Calculated properties

## the aqueous oxidation of the Si-Ge bond of SiH2(OH)-Ge(SiH3)3 (a cluster model of SiGe) by HO2⁻, 3 further explicit waters, etchant at 1 mol/L, multistep oxidation
ωB97M-V/SMD//B3LYP-D4 results
remark: this method missed its lab check; the change with temperature is unreliable; ωB97M-V's barriers for Ge and SiGe are far above those from measured etch rates
maximum Gibbs energy rise from the reactants or any minimum to a later transition state at 80 °C: 31.6 kJ/mol
per-bond log10 TST rate (rate in s⁻¹) for 1 M etchant at T = 80 °C: 8.2

## InGaZnO4 (space group P2/m), S on O's site, with its cations ordered, on the O site with 1 Ga + 3 In neighbours at a mean 2.15 Å, net spin 1 μB at charge +5 and 0 μB at charge +4, in a metastable form at charge +4
HISS results
remark: it has rearranged away from the named sites; one charge is never the lowest (negative U); an unsure charge correction; such barriers missed their lab check, and real ones can be far lower
Marcus-theory energy barrier to electron capture, initial charge +5: 0.48 eV
height of the crossing point above the initial-state minimum in the configuration coordinate diagram, hole capture at q = +4: 0.07 eV
non-radiative hole-capture barrier by Marcus theory, starting from charge state +4: 0.10 eV

## bare monoclinic ZrO2(-111), N atom (in C2H6N; bonded to 2 C, and to 2 Zr of the surface) of the adsorbed product of the step SiMe3(NMe2) → SiMe3* + NMe2*, coverage 0.75 per nm²
PBEsol ΔSCF on r2SCAN+rVV10 geometries results
remark: not checked against measurements; the product may have lower forms
ΔE$_B$(N 1s) relative to N bound to one Si and 2 C in gaseous (CH3)3SiN(CH3)2: -0.99 eV

## scandium copper silicide (ScCuSi) (space group P-62m), r2SCAN structure
r2SCAN + Boltzmann transport with a constant mean free path results
remark: not checked against measurements
three-axis average of the transverse orbital MR at a field-mean free path product of 100 T nm: 1.6 %
three-axis average of the transverse orbital MR at a field-mean free path product of 1000 T nm: 57 %
relative resistivity change from orbital motion in a longitudinal magnetic field, averaged over three axes at Bℓ = 100 T nm: 0.57 %
relative resistivity change from orbital motion in a longitudinal magnetic field, averaged over three axes at Bℓ = 1000 T nm: 13 %

## bare Ru(0001), O atom (in C4CrO4; bonded to C; one of 2 alike) of reacted Cr(CO)6 (split into C4CrO4 (on Ru) and 2 × CO (on Ru)), coverage 0.99 per nm²
RPBE ΔSCF on r2SCAN+rVV10 geometries results
remark: not checked against measurements; other products may be lower; a charge-transfer final state, so the main line may lie higher
O 1s core-electron binding energy shift (ΔCEBE) relative to O bound to C in an isolated Cr(CO)$_6$ molecule once the adsorbate-free substrate's work function is added: -3.06 eV

## decomposition of surface-bound CH$_3$C(CH$_3$)NH to surface-bound CH$_3$C(CH$_3$)N and hydrogen adatom on Mo(111)
harmonic transition-state theory on rev-vdW-DF2 results
remark: this method missed its lab check on barriers
200 °C forward rate constant, log10(k/s⁻¹): 4.6
300 °C forward rate constant, log10(k/s⁻¹): 6.2
400 °C forward rate constant, log10(k/s⁻¹): 7.3
log10 of the reverse rate constant in s⁻¹ at 300 °C, per site at unit coverages: 1.1
log10 of the fraction of gas-phase collisions with the surface that lead to reaction at 300 °C: 0.0

## a-InGaZnO (In:Ga:Zn = 10:1:1), O atom (bonded to 2 In and 1 Zn at 1.94 to 2.14 Å), defect-free, quenched sample 4
r2SCAN with semicore states results
remark: such values missed their lab check; a learned potential made the glass
C_Q (e²qQ/h) of ¹⁷O: 4.07 MHz

## rutile TiO2 (space group P42/mnm), vacancy of O, charge +2, atom: O with 3 Ti at 1.78 to 1.98 Å, 4.0 Å from the defect
r2SCAN ΔSCF results
remark: such values missed their lab check
E$_B$(O 1s) − E$_B$(O 1s, perfect crystal): 0.63 eV
initial-state contribution to the O 1s core-level shift relative to the perfect crystal: 0.45 eV
final-state contribution to the O 1s core-level shift relative to the perfect crystal: 0.18 eV

## dissociative ionization of gas-phase WF$_4$Cl by electron impact to give WF$_3$Cl⁺ + F + 2e⁻
CCSD(T)//ωB97X-D3(BJ) results
remark: not checked against measurements
0 K thermochemical limit for the reaction: 13.39 eV

## gamma-TiCu
LAK results
remark: not checked against measurements
areal ballistic conductance for transport normal to the (001) plane: 0.434 ×10¹⁵ S/m²
areal ballistic conductance for transport normal to the (100) plane: 0.703 ×10¹⁵ S/m²
areal ballistic conductance for transport normal to the (110) plane: 0.671 ×10¹⁵ S/m²
areal ballistic conductance for transport normal to the (101) plane: 0.668 ×10¹⁵ S/m²
areal ballistic conductance for transport normal to the (111) plane: 0.651 ×10¹⁵ S/m²
orientation-averaged ballistic conductance per unit area: 0.623 ×10¹⁵ S/m²

## β-trisilicon tetranitride (space group P6$_3$/m), vacant Si lattice site, charge -4, no free-carrier scattering, averaged over directions
HSE06 (partly with r2SCAN force constants) + T-matrix and Boltzmann transport results
remark: the same calculation in r2SCAN missed its lab check on dopants that give free carriers; the defect's scattering is probably a little low; this method makes the pure crystal's conductivity far too high; a lower structure may have been missed; this charge state may not be the stable one
κ$_L$ at room temperature with 1 × 10¹⁷ defects/cm³: 204 W m-1 K-1
k$_L$ (300 K, defect conc. 1e18 cm⁻³): 198 W m-1 K-1
κ$_L$ at room temperature with 1 × 10¹⁹ defects/cm³: 162 W m-1 K-1
lattice contribution to the thermal conductivity at room temperature with 1 × 10²⁰ defects per cm³: 82.3 W m-1 K-1
lattice thermal conductivity at room temperature for a defect concentration of 1 × 10²¹ cm⁻³: 31.0 W m-1 K-1

## elemental silicon (Si), Zn-Fe pair (Zn$_{\mathrm{Si}}$–Fe$_{\mathrm{i}}$), net spin 4 μB at charge 0 and 3 μB at charge -1
r²SCAN results
total mass-weighted distortion ΔQ (0/-1): 1.32 amu^½ Å
max. atomic displacement, 0/-1: 0.14 angstrom

## ruthenium monoaluminide (RuAl) (space group Pm-3m), Ti at the Al position
GGA-PBEsol results
remark: not checked against measurements
defect formation energy relative to the lowest-energy Ti site at the Ru-rich limit where a native defect becomes spontaneous: 0.00 eV
defect formation energy relative to the lowest-energy Ti site at the Al-rich limit where a native defect becomes spontaneous: 0.00 eV
E$_f$ − E$_f$,min for Ti sites at mid-range chemical potentials: 0.00 eV

## Mn_6 adsorbed on NH-for-N substituted TiN(111) (the next N layer fully replaced by NH), lowest form found, unreacted with the surface
r2SCAN+rVV10 results
remark: this method missed its lab check; a larger cell may hold a lower, longer shape; rests on an intact structure that is metastable against reacting with the surface; an idealized termination
energy released per atom when isolated adatoms aggregate into the cluster (positive if exothermic): -0.02 eV
energy required to detach a single atom from the cluster onto the bare surface as an isolated adatom: 0.06 eV
average binding energy per atom of the supported cluster, free-atom reference (positive = bound): 2.27 eV
splitting energy into 4-atom + 2-atom adsorbed clusters: -0.41 eV
splitting energy into 3-atom + 3-atom adsorbed clusters: -0.57 eV

## hydrogen interstitial (H_i) in amorphous Ga-Zn oxide with Ga:Zn = 1:5, 150-atom sample no. 3
HISS results
remark: a learned potential made the glass; the activation energy is too high, to judge by measurements
long-range migration barrier from the lowest-energy site, charge state +1: 1.28 eV

## layered hexagonal (held flat) AlN with B on 20.8% of the cation sites, stress-free, one quasi-random Al38B10N48 cell
HSE06 on r2SCAN+rVV10 geometries results
remark: not checked against measurements
total energy relative to the wurtzite structure: 320.6 meV per formula unit

## Ir self-adatom on Ir(111) with 25 at.% Si in the outermost layer
r2SCAN+rVV10 results
remark: this method missed its lab check on metal adatoms; the program warned about an electronic state; the added element's arrangement is assumed
ΔE$_{ads}$ from the free atom (negative = exothermic): -6.259 eV

## calcium nickel boride (Ca$_3$Ni$_7$B$_2$) (space group R-3m), r2SCAN structure
PBEsol + Boltzmann transport with a constant mean free path results
remark: not checked against measurements
three-axis average of the transverse orbital MR at a field-mean free path product of 100 T nm: 3.9 %
three-axis average of the transverse orbital MR at a field-mean free path product of 1000 T nm: 110 %
relative resistivity change from orbital motion in a longitudinal magnetic field, averaged over three axes at Bℓ = 100 T nm: 2.1 %
relative resistivity change from orbital motion in a longitudinal magnetic field, averaged over three axes at Bℓ = 1000 T nm: 36 %

## adsorbed Cl atom (Cl_ad) on free-standing monolayer 1T-ZrS$_2$
r2SCAN+rVV10 results
remark: one charge is never the lowest in HSE06 (negative U); such values missed their lab check
(+/0) charge transition level above the VBM: 0.94 eV
donor ionization energy (+/0): 0.60 eV
CTL (+1/0) w.r.t. vacuum: -5.86 eV
acceptor ionization energy (0/-): 0.25 eV
(0/-) charge transition level below the CBM: 1.28 eV
CTL (0/-1) w.r.t. vacuum: -6.55 eV

## gas-phase reaction Ag(allyl) → Ag + allyl
a collision-limit estimate on CCSD(T)//PBE0-D3(BJ) results
remark: not checked against measurements; the program warned about an electronic state
log10 of the upper limit to the high-pressure-limit rate constant (s⁻¹) at 200 °C: 1.0
log10 of the upper limit to the high-pressure-limit rate constant (s⁻¹) at 300 °C: 3.5
log10 of the upper limit to the high-pressure-limit rate constant (s⁻¹) at 400 °C: 5.3

## the gas-phase dissociative electron attachment e⁻ + InMe2(NEtMe) → InMe2⁻ + NEtMe
B2GP-PLYP-D3(BJ)//ωB97X-D3(BJ) results
remark: not checked against measurements
0 K thermochemical limit for the reaction: 1.48 eV

## corundum-type gallium sesquioxide, Fe at the Ga position, neutral, 5 unpaired electrons, 1e20 defects/cm³, averaged over directions
PBEsol (partly with r2SCAN force constants) + T-matrix and Boltzmann transport results
remark: the same calculation in r2SCAN missed its lab check; leaves out scattering by the defect's spin or reorientation
lattice thermal conductivity κ$_L$ at room temperature for a boundary mean free path of 20 nm: 5.72 W m-1 K-1
lattice thermal conductivity κ$_L$ at room temperature for a boundary mean free path of 100 nm: 8.81 W m-1 K-1
lattice thermal conductivity κ$_L$ at room temperature for a boundary mean free path of 1000 nm: 12.9 W m-1 K-1

## corundum (aluminum(III) oxide), Ru in an interstitial position, net spin 2 μB at charge +4 and 1 μB at charge +3
r²SCAN results
remark: the same atoms are lower as another defect; it has rearranged away from the named sites; an unsure charge correction; this method missed its lab check
(4+/3+) charge transition level above the VBM: 0.46 eV
(4+/3+) charge transition level below the CBM: 6.69 eV

## gas-phase dissociation Nb(O)Me3⁺ → NbMe3⁺ + O
ωB97M-V//ωB97X-D3(BJ) results
remark: not checked against measurements
dissociation energy (T = 0 K): 5.03 eV

## amorphous SiO2 with 4.1 Si-CH3 per nm², C atom (in C4H10Al; bonded to 2 H, C and Al; one of 2 alike) of reacted AlEt3 (split into C4H10Al (on O) and C2H5 (on Si)), coverage 0.69 per nm²
r2SCAN on r2SCAN+rVV10 geometries results
remark: one small patch, and a learned potential made the glass; other products may be lower
atoms-in-molecules (AIM) charge on C in the ground state: -0.48 e
final-state partial charge on C from Bader analysis, including the charge of the core hole: -1.32 e
Bader electrons gained by the adsorbate upon core-hole creation (overestimates the charge transfer): 0.09

## three-pulse thermal ALD process for CoSi with CoCl$_2$ first, Si$_2$Cl$_6$ second and H$_2$ third on Co- and Si-co-terminated CoSi(100), doses: 10 Pa for 2 s then 100 Pa for 10 s then 100 Pa for 10 s, with 5 s purges
a mean-field microkinetic model on r2SCAN+rVV10//rev-vdW-DF2 (worse than guessing on published processes) results
remark: this model missed its lab check; growth from the precursor alone may be false; some by-products' volatility is assumed; the slab's lower magnetic state isn't used; no growth of CoSi; that may be false, as this functional puts deposition too far uphill
net growth per cycle of cobalt at a deposition temperature of 100 °C: 0.00 atoms/nm²
net growth per cycle of silicon at a deposition temperature of 100 °C: 0.00 atoms/nm²
net growth per cycle of cobalt at a deposition temperature of 200 °C: 0.061 atoms/nm²
net growth per cycle of silicon at a deposition temperature of 200 °C: 0.061 atoms/nm²

## the reaction CO* → C* + O* on Al-terminated Al3Ti(110)
RPBE//rev-vdW-DF2 results
remark: not checked against measurements
energy of reaction with all species adsorbed separately: -0.77 eV

## gaseous SnMe2(OMe)2, name: dimethoxodimethyltin
ωB97X-D3(BJ) results
stockholder (Hirshfeld) charge on Sn: 0.66 e
Hirshfeld charge on each CH3 ligand: -0.07 e
Hirshfeld fragment charge of each methoxido ligand: -0.26 e

## polar orthorhombic (Pca21) HfO2 with Ni on 3.12% of the cation sites and compensating vacancies on 1.56% of the O sites, stress-free, one quasi-random Hf31NiO63 cell
r2SCAN+rVV10 results
Ni effective coordination number: 4.8
mean bond length around Ni: 2.037 angstrom
Hf effective coordination number: 6.7
mean bond length around Hf: 2.127 angstrom
O effective coordination number: 3.4
mean bond length around O: 2.124 angstrom

## amorphous In$_2$O$_3$, O atom (neighbours In at 2.11 Å (which has 5 O), In at 2.26 Å (5 O), In at 2.26 Å (5 O), In at 2.62 Å (6 O); 2.75 Å from the defect) at an O vacancy (charge 0; the missing O was bonded to 3 In; nearest metals In at 1.5 Å, In at 2.0 Å, In at 2.3 Å, In at 3.4 Å and In at 3.6 Å)
r²SCAN results
remark: not checked against measurements; a learned potential made the glass; it may ionize in a larger cell; with the core hole its sign may differ
initial-state contribution to the O 1s binding energy shift from the average over O atoms in the defect-free film: 0.29 eV
change in the atom's initial-state O 1s binding energy on introducing the defect: 0.24 eV

## ligand redistribution HfCl$_4$(g) + SiH$_2$I$_2$(g) → HfCl$_3$I(g) + SiH$_2$ClI(g)
PW6B95-D3(BJ)//ωB97X-D3(BJ) results
remark: not checked against measurements
ΔH$_{rxn}$ at 298 K: 2.3 kJ/mol

## bare C54-TiSi2(001) versus methylated amorphous SiO2 (a model of SiOCH), with 2.8 Si-CH3 and 1.4 OH per nm², initial uptake of tricarbonyl(trimethylenemethane)ruthenium after the inhibitor bis(dimethylamino)dimethylsilane (100 Pa; a full layer wherever it stays), precursor at 10 Pa
transition-state theory on optB88-vdW//r2SCAN+rVV10 (no better than guessing on published processes) results
remark: r2SCAN+rVV10 missed its lab check on sticking probabilities; first steps on ideal surfaces, not a film's selectivity; one patch of a glass that a learned potential made; the limits are for a further step that takes 1 s or no time; the slab has a lower form; the slab may have a lower form; this approach missed its lab check on selectivity; uptake on SiOCH may be too high; uptake on TiSi2(001) may be too high
lower limit of lg(r_TiSi$_2$(001)/r_SiOCH) at 150 °C: -18.1
lower limit of lg(r_TiSi$_2$(001)/r_SiOCH) at 250 °C: 14.8
lower limit of lg(r_TiSi$_2$(001)/r_SiOCH) at 350 °C: 13.1
upper estimate of the log10 relative uptake rate, TiSi$_2$ (001) versus SiOCH, at 150 °C: -15.8
upper estimate of the log10 relative uptake rate, TiSi$_2$ (001) versus SiOCH, at 250 °C: 16.7
upper estimate of the log10 relative uptake rate, TiSi$_2$ (001) versus SiOCH, at 350 °C: 14.7